Calculated properties

With rev-vdW-DF2, we obtain for the reaction SiBrI3* → SiBrI2* + I* on Si/Ti-terminated C54-TiSi2(131) (axes a < b < c) (remark: it probably has a faster way to split; an earlier saddle may be higher; a reactant or product has no intact minimum; further bonds break past the saddle) a Si-I distance in the transition state (breaking bond) of 3.27 Å, a magnitude of the transition state's imaginary frequency (rigid slab) of 21 cm-1 and a net Bader charge on the adsorbate in the transition state of -1.08 e. With HSE06 on r2SCAN geometries, we obtain for an O atom (bonded to 3 Ga; 2.07 Å from the defect) at an O vacancy (charge 0; the missing O was bonded to 3 Ga; nearest metals Ga at 2.1 Å, Ga at 2.1 Å, Ga at 2.3 Å, Ga at 3.0 Å and Ga at 3.2 Å) in am-Ga2O3 (remark: such values missed their lab check; a learned potential made the glass) a quadrupole coupling C_Q of ¹⁷O of 4.88 MHz. With harmonic transition-state theory on optB88-vdW//rev-vdW-DF2, we obtain for Co(CO)3(NO)(a) → Co(CO)2(NO)(a) + CO(a) on Si-terminated CoSi2(111) with 3.6 adsorbed CO per nm² (periodic surface cell of 1.12 square nanometres) (remark: the same calculation in rev-vdW-DF2 missed its lab check on clean surfaces' barriers; any barrier to entering the layer is left out; may be too fast, as any rise to the separated fragments isn't counted) a log10 of the reaction probability per collision from the gas (300 °C, if the layer doesn't block it) of -4.2. With LAK on r2SCAN geometries, we obtain for an In atom (bonded to 5 O; 2.98 Å from the defect) at interstitial H (charge -1; as H on metal; nearest metals Zn at 1.6 Å, In at 2.1 Å, In at 2.6 Å, In at 3.0 Å and In at 3.4 Å) in a-InGaZnO (In:Ga:Zn = 2:1:2) (remark: such values missed their lab check, which had only other elements; a learned potential made the glass; usually not the lowest form at this charge) a quadrupole coupling C_Q of ¹¹⁵In of 176 MHz. With r2SCAN meta-GGA, we obtain for the V_N–He complex in Hf1 N1 (Fm-3m) (He with 3 Hf and 3 N neighbors) a Bader charge of He of -0.14 e and a Bader volume of He of 3.8 Å³. With DD-PBE0 on HSE06 geometries, we obtain for a hafnium–vacancy defect pair (Hf_Ge–V_O) in α-quartz GeO2 (spin-1/2 center with charge +1 and roughly C1 symmetry) (remark: this charge is never the stable one) a net spin on all the Ge atoms of 0.65 electrons, a net spin on all the Hf atoms of 0.00 electrons and a net spin on all the O atoms of 0.35 electrons. With PBEsol on HSE06 geometries, we obtain for a boron–magnesium defect pair (B_Ga–Mg_Ga) in Ga1 N1 (charge 0, spin 1/2, about C1 symmetry, nucleus: Mg with 4 N at 2.03 to 2.13 Å, part of the defect, 3.81 Å from the atom with the most spin) (remark: the isotropic part lacks core polarization) an isotropic ²⁵Mg hyperfine coupling a of 0.23 MHz and an axial ²⁵Mg hyperfine coupling b (A∥ = a + 2b) of -0.07 MHz. Calculations on a bilayer of H-MoSeTe (Se-Mo-Te from the bottom) on H-MoSeTe (Te-Mo-Se from the bottom) midway between AbA BcB and AbA CaC stacking (sites labeled bottom to top, uppercase for anions and lowercase for cations) with rev-vdW-DF2 (remark: not checked against measurements; sensitive to the choice of valence shells) yield an energy relative to AbA BcB stacking of 20.79 meV per unit cell and an interlayer spacing between the facing atomic planes of 3.188 Å. Calculations on an extra Ag atom in amorphous sp²-bonded BN (charge +1, mean over cells) with HSE06 on r2SCAN geometries (remark: not checked against measurements; the glass is a bond-switching model) yield a barrier to migrate 10 Å from its lowest site of 1.58 eV. Calculations on a vanadium-for-aluminum substitution in Al1 As4 In3 (P-43m) (ordered compound, μ_i set to the pure elements) with r2SCAN+rVV10 with HSE06 band edges (remark: not checked against measurements) yield a formation energy with Fermi level in mid gap of 1.01 eV and a most stable charge with Fermi level in mid gap of 0.00 e. With G0W0@r2SCAN + r2SCAN relaxation energies, we obtain for a tantalum-for-carbon substitution (Ta_C) in C1 N4 Si2 (Aea2) (remark: spin-orbit coupling matters here, and is left out; less sure for a partly filled d or f shell; the carriers may be the host's own; a charge may not be stable; the host's gap may be too narrow; not converged with the cell's size; not checked against measurements) a transition level above valence band (-1/-2) of 5.18 eV. With r2SCAN on r2SCAN+rVV10 geometries, we obtain for a C atom (bonded to 2 H and 2 C; one of 2 alike) of intact adsorbed (benzene)(1,3-cyclohexadiene)ruthenium on (2×2)-O/Ru(0001) (0.25 ML, hcp hollow) (surface coverage 0.99 nm⁻²) (remark: partly dissociated, with a bond stretched by over 18%; at best metastable, as a reacted form is lower) a Bader charge of C (ground state) of 0.03 e and an adsorbate's gain of Bader electrons with the core hole (which overstates the charge transfer) of 0.70. With r2SCAN+rVV10, we obtain for the reaction 1/2 I2(g) → I(surface) on aluminum (100) surface, bare before adsorption, with 9.4 × 10¹⁴ I atoms/cm² adsorbed (in-plane supercell area: 1.27 nm2) (remark: this method missed its lab check; a rebuilt layer, which a real surface needn't reach) a mean reaction energy (from zero up to this coverage) of -1.45 eV and a mean reaction energy (from 6.3 per nm² up to this coverage) of -1.18 eV. Calculations on the breaking of the silicon-silicon bond in SiH2(SiH3)-SiH3 (a molecular model of silicon) by the OH⁻ ion in water (6 additional explicit water molecules, 1 M etchant, associative mechanism) with LC-ωPBE-D3(BJ)/SMD//B3LYP-D4 (remark: this method missed its lab check) yield a Gibbs energy of the reactant complex relative to the separated reactants (25 °C) of 29.8 kJ/mol, a Gibbs energy of the first transition state relative to the separated reactants (Si-O forms, 25 °C) of 52.9 kJ/mol, a Gibbs energy of the first intermediate relative to the separated reactants (adduct, 25 °C) of 43.3 kJ/mol, a Gibbs energy of the second transition state relative to the separated reactants (Si-Si breaks, 25 °C) of 73.2 kJ/mol, a Gibbs energy of the second intermediate relative to the separated reactants (with the bond broken and a new group on the center, 25 °C) of 56.8 kJ/mol and a Gibbs energy of the third transition state relative to the separated reactants (H transfer, 25 °C) of 53.6 kJ/mol. Calculations on a Zn atom (bonded to 4 O; 3.47 Å from the defect) at an O vacancy holding one H (charge +1; as H on metal; the missing O was bonded to 1 Ga and 3 Zn; nearest metals Ga at 1.8 Å, Zn at 2.0 Å, Zn at 2.3 Å, Zn at 3.1 Å and Ga at 3.4 Å) in amorphous Ga-Zn mixed oxide with a molar Ga-to-Zn ratio of 1:2 with r2SCAN meta-GGA (remark: not checked against measurements; a learned potential made the glass; includes a lasting rearrangement of the glass; without the cell's charged background, about 0.2 eV higher per unit of positive charge; with the core hole its sign may differ) yield an initial-state Zn 1s binding-energy shift (relative to its element's mean in the defect-free film) of 0.01 eV and an initial-state Zn 1s binding-energy shift (relative to the same atom without the defect) of 0.05 eV. With DD-PBE0 on HSE06 geometries, we obtain for a platinum-for-aluminum substitution (Pt_Al) in alpha-Al2O3 (R-3c) (charge 0, spin 1/2, about C1 symmetry, nucleus: O with 4 Al at 1.82 to 2.01 Å, 4.26 Å from the atom with the most spin) an isotropic ¹⁷O hyperfine coupling a of -5.26 MHz, an axial ¹⁷O hyperfine coupling b (A∥ = a + 2b) of -1.08 MHz and a net spin on the atom (in its Voronoi cell) of 0.006 electrons.